Calculated properties

According to r2SCAN ΔSCF, a W atom (bonded to 1 O at 2.04 Å and 10 W at 2.62 to 3.27 Å; bonded to the added O; 2.2 Å into the electrode from the electrode's outer plane) at interstitial O (3.3 Å into the electrode from the electrode's outer plane) in a stack of a-Al$_2$O$_3$ between two W(110) contacts (6.2 extra O/nm²) (remark: atoms' shifts narrowly missed their lab check; one small model of the interface; the stack has a lower, rebuilt form) has a Fermi-level-referenced W 4f7/2 binding energy (calibrated with one measured line) of 31.39 eV and a W 4f XPS peak shift on the binding-energy scale, measured from the mean position inside the defect-free electrode of 0.28 eV.

According to LC-ωPBE-D3(BJ)/SMD//B3LYP-D4 with no outer waters and a literature proton hydration energy, the aqueous-phase conversion of [Sr(H$_2$PO$_4$)(H$_2$O)$_7$]⁺ to [Sr(HPO$_4$)(H$_2$O)$_7$] with release of H⁺ (ligand, in any protonation state: phosphate) (remark: the same calculation in ωB97M-V/SMD missed its lab check; the method's mean absolute error on like measurements is 4.1 log units) has a pKa value at 25 °C of 8.6.

At the rev-vdW-DF2//r2SCAN+rVV10 level, Cl-substituted a-InGaZnO$_4$ (initially bare, 0.9 O nm⁻² replaced, 2 Cl for each) (1.16 nm² cell) (remark: one patch of a glass that a learned potential made) shows a vacuum-level shift ΔE$_{vac}$ from the unmodified surface, with the slab-interior potential as reference of 0.18 eV.

At the r2SCAN+rVV10 level, the band of the C-H stretch of CH3 bonded to N (the 2nd highest in wavenumber of 3 such; one mode per cell) at the reacting site after the step N-H* + HfCp(NMe2)3 → N-Hf(C5H5)(NMe2)2* + HNMe2 on β-Si$_3$N$_4$(0001) surface terminated with 6.0 NH$_2$ and 6.0 NH per nm² (1.5 nm² cell) (remark: the product may have lower forms) shows an average length of the stretching bonds of 1.092 Å and an axial component of the bond's Cartesian interatomic force constant of 29.8 eV/Å².

At the hybrid DFT (HSE06) level, LaRhAs (I41md) (r2SCAN structure) shows a product of bulk resistivity and electron mean free path for current along a, with constant mean free path of 18.6 ×10⁻¹⁶ Ω m², a ρ₀λ product along c (constant mean free path approximation) of 34.1 ×10⁻¹⁶ Ω m² and a ρλ product (constant mean free path, from the direction-averaged conductivity) of 22.0 ×10⁻¹⁶ Ω m².

According to ωB97M-V//r2SCAN+rVV10, the reaction NH2* + Hacac → acac* + NH3 (Hacac = acetylacetone (enol)) on AlN(0001) with θ(NH$_2$) = 0.75 and θ(NH$_3$) = 0.25 per top-layer Al atom (1.00 nm² cell) (remark: r2SCAN+rVV10 missed its lab check on barriers; from a constrained structure, not a true saddle; the polar slab has an unscreened field) has an activation barrier from the adsorbed state of 3.99 eV and a transition-state energy relative to the separated reactants of 3.31 eV.

According to PBE0-D3(BJ)//ωB97X-D3(BJ), the gas-phase reaction Si(CH3)2(N(CH3)2)2 + B(OH)(OSiH3)2 → Si(CH3)2(N(CH3)2)(OB(OSiH3)2) + HN(CH3)2 (second reactant: a molecular model of boron's hydroxyl; surface modeled: silica) (remark: not checked against measurements) has a ΔH of reaction at 298 K of -55.5 kJ mol⁻¹.

At the HISS level, oxygen-vacancy–fluorine complex near the interface of an amorphous Al$_2$O$_3$ film on amorphous InGaZnO$_4$ (1.5 Å into the amorphous InGaZnO4 from interface 1) (remark: one site in one model; a nearby site is lower; a lower state of another sort isn't counted; a lower structure may be missing; not checked against measurements) shows a passivation reaction energy referenced to F$_2$ molecules, with the Fermi level at mid-gap of amorphous InGaZnO$_4$ (negative = exothermic) of -3.86 eV and a ΔE$_{pass}$ for HF → passivated defect + 1/2 H$_2$, E$_F$ at midgap of a-InGaZnO$_4$ (negative = exothermic) of -0.82 eV.

At the vdW-DF2 level, SiH$_3$(NiPr$_2$) adsorbed on Ru(0001) precovered with 1 ML H in fcc hollows (coverage 0.99 per nm², intact) (remark: not checked against measurements) shows an adsorbate binding energy E$_b$ (more negative = stronger binding) of -0.51 eV.

At the r2SCAN+rVV10 level, rock salt GaN with Zn on 8.33% of the cation sites and Ta on 4.17% of the cation sites (stress-free, one quasi-random Ga42Zn4Ta2N48 cell) shows a volume per cation of 19.00 Å^3.

According to rev-vdW-DF2//r2SCAN+rVV10, the etch step (*Si)2(*SiH)Si(OH) + HF(g) → (*Si)(*SiH)SiF(OH) + *SiH (HF breaking the Si-Si back bond) on (2×1)-reconstructed Si(100) surface with each dimer atom capped by a single H (1.18 nm² cell) (remark: not checked against measurements) has an E$_{ads}$ of the reactant (negative if bound) of -0.51 eV and an E(product) − E(separated reactants) of -0.68 eV.

According to DFT (r2SCAN), H interstitial in amorphous In-Ga-Zn-O (In:Ga:Zn = 1:2:1) (charge -1, as a hydroxyl whose O is bonded to Ga at 1.88 Å, Ga at 2.04 Å, with the next O 2.23 Å from H) (remark: a learned potential made the glass; this method's wavenumbers just missed their lab check) has an O-H stretching mode frequency (harmonic) of 3658 cm-1, a d_O-H of 0.972 Å and a QTAIM charge of H of 0.61 e.

According to r2SCAN-D4//ωB97X-D3(BJ), gaseous MoHF2 (name: difluorohydridomolybdenum) (remark: the doublet is spin-contaminated, so the true gap may differ much) has an electronic energy of the S = 1/2 state relative to the S = 3/2 state of 0.51 eV.

According to r2SCAN+rVV10//rev-vdW-DF2, the reaction HCN* → CN* + H* on Si-terminated tetragonal MoSi2(112) (remark: the same calculation in rev-vdW-DF2 missed its lab check) has a transition-state energy relative to the gas-phase reactant of -0.48 eV.

At the LAK on r2SCAN geometries level, an O atom (neighbours Zn at 1.91 Å (which has 3 O), Zn at 1.93 Å (3 O), Zn at 2.01 Å (3 O), Zn at 2.03 Å (4 O); 2.99 Å from the defect) at an O vacancy (charge +1; the missing O was bonded to 5 Zn; nearest metals Zn at 2.2 Å, Zn at 2.2 Å, Zn at 2.3 Å, Zn at 2.4 Å and Zn at 2.7 Å) in amorphous Ga-Zn-O with Ga:Zn = 1:5 (remark: a learned potential made the glass; it may ionize in a larger cell; this form is never the stable one in HSE06) shows a local s spin magnetization inside the PAW sphere of 0.009 electrons and a p-projected spin density integrated over the atomic PAW sphere of 0.042 electrons.

At the ωB97M-V//ωB97X-D3(BJ) level, the gas-phase ligand exchange Ir(acac)(CO)2 + AlH3 → IrH(CO)2 + AlH2(acac) (acac: acetylacetonate) (remark: not checked against measurements; part of the path wasn't followed, so the barrier may be higher) shows a H(TS) − ΣH(isolated starting reactants) at 298 K for step 2 of 2 on the singlet path of -133.3 kJ mol⁻¹.